Calculated properties

PBEsol+DMFT predicts that Zr₃NbTi₂Ge₄ in Amm2 has a highest long-lived on-site d-electron moment in the paramagnetic (PM) phase of 0.295 Bohr magnetons, a largest instantaneous d-electron local moment of 1.747 Bohr magnetons and an effective mass enhancement of 1.153.

PBEsol+DMFT gives Mn3Bi in Cmcm a highest long-lived on-site d-electron moment in the paramagnetic (PM) phase of 3.758 Bohr magnetons and a largest instantaneous d-electron local moment of 3.849 Bohr magnetons.

PBEsol+DMFT gives BaTi2HfO6 in P4/mmm a highest long-lived on-site d-electron moment in the paramagnetic (PM) phase of 0.206 Bohr magnetons, a largest instantaneous d-electron local moment of 1.264 Bohr magnetons and an effective mass enhancement of 1.287.

PBEsol+DMFT predicts that Mn2W7 in P-3m1 has a highest long-lived on-site d-electron moment in the paramagnetic (PM) phase of 1.510 Bohr magnetons, a largest instantaneous d-electron local moment of 2.447 Bohr magnetons and an effective mass enhancement of 2.086.

PBEsol+DMFT gives NbTi₂O₆ in P4₂/mnm a highest long-lived on-site d-electron moment in the paramagnetic (PM) phase of 0.202 Bohr magnetons, a largest instantaneous d-electron local moment of 1.398 Bohr magnetons and an effective mass enhancement of 1.266.

PBEsol+DMFT gives Cr2Ru3Rh3Zn4 in Pmmm a highest long-lived on-site d-electron moment in the paramagnetic (PM) phase of 0.991 Bohr magnetons, a largest instantaneous d-electron local moment of 2.262 Bohr magnetons and an effective mass enhancement of 1.574.

PBEsol+DMFT predicts that Pd₃Co₂In₂ in C2/m has a highest long-lived on-site d-electron moment in the paramagnetic (PM) phase of 1.327 Bohr magnetons, a largest instantaneous d-electron local moment of 1.755 Bohr magnetons and an effective mass enhancement of 4.119.

PBEsol+DMFT predicts that NiCo₆Ge in P6̄m2 (biaxially strained by -1.5% in the (0001) plane) has a highest long-lived on-site d-electron moment in the paramagnetic (PM) phase of 0.597 Bohr magnetons, a largest instantaneous d-electron local moment of 1.532 Bohr magnetons and an effective mass enhancement of 1.975.